Calculated properties

detailed balance with unit sticking on optB88-vdW//rev-vdW-DF2 predicts that SiCl3N(C(CH3)(NCH3))(CH3) adsorbed on Si-terminated MnP-type RhSi(011) (axes b < a < c) (remark: the same calculation in rev-vdW-DF2 missed its lab check on binding energies; a lower, chelated state may have been missed) has a log10(kd/s⁻¹) for desorption at 200 °C of 4.9, a log10(kd/s⁻¹) for desorption at 300 °C of 7.4 and a log10(kd/s⁻¹) for desorption at 400 °C of 9.1.
PBEsol ΔSCF on r2SCAN+rVV10 geometries gives a P atom (bonded to 3 H, and to Al of the surface) of intact adsorbed PH3 on pristine α-Al2O3(0001) (adsorbate coverage of 0.73 per nm²) (remark: not checked against measurements) a ΔEB(P 2p3/2) relative to P bound to 3 H in PH3(g) of 0.61 eV.